Computed values

Calculations on zincblende aluminum phosphide in F4̄3m (+1% (110) biaxial strain) with LDA yield an energy relative to the unstrained cell of 2.185 meV/atom and a mean in-plane stress, positive in tension of 1.787 GPa.

With Stillinger-Weber (force field), we obtain for HgZn₃S₂Se₂ in Cm (uniaxial [100] strain of +1.5%, laterally clamped) an energy relative to the unstrained cell of 1.799 meV/atom and a uniaxial stress, positive in tension of 1.709 GPa.